Computed values

Crystal; Space group; System; Functional; Remark; Calculated band gap [eV]; experiment
Ag1 La2 Mg4 Pt1(110) slab; Amm2, No. 38; 9.7 Å thick layer; PBEsol; -; 0.00; -
I6 Mn1 Sb1 Tl1; P312, No. 149; -; PBEsol+DMFT; -; 2.67; -
Br1 Cl5 Pd1 Tl2; I4mm, No. 107; -; HSE12; -; 2.29; -
Ge1 Hf1 Ti1(001) slab; I4/mmm, No. 139; 7.4 Å thick layer; LDA; -; 0.00; -
Ba1 Na1 O12 Sr3 Ta3; R-3m, No. 166; -; r2SCAN+rVV10; -; 3.47; -
AgAl; Fd-3m; (001) surface, 4.0 Å film; HSE06; -; 0.00; -
Ag2 La1 Sn1(11-20) slab; P63/mmc, No. 194; 11.9 Å thick layer; HSE06; -; 0.00; -
MnAu3; P63/mmc; (0001) surface, 4.7 Å film; optPBE-vdW; not the ground state; 0.00; -
Al1 Ge1 Ni1(110) slab; F-43m, No. 216; 9.9 Å thick layer; r2SCAN+rVV10; -; 0.00; -
InGa2Sb3; C2221; -; HSE06; -; 0.00; -
CaCl2; P42/mnm; (101) surface, 13.9 Å film; PBEsol; -; 5.09; bulk CaCl2 (Pnnm): band gap = 10.5 eV (single crystal, XPS and quantum yield)
Fe1 In1 Ti2; P4/mmm, No. 123; -; r2SCAN; -; 0.00; -
Pd2AgAuSb8; I4/mmm; -; HSEsol; -; 0.00; -
Ni2 Pt1 Ti2; P4/mbm, No. 127; -; HSE06; -; 0.00; -
TiTaMn; I4mm; (110) surface, 10.7 Å film; HISS; -; 0.00; -
ordered Y2Si0.5Ge0.5S(100) slab; I-4m2, No. 119; 14.1 Å thick layer; HSE03; -; 0.00; -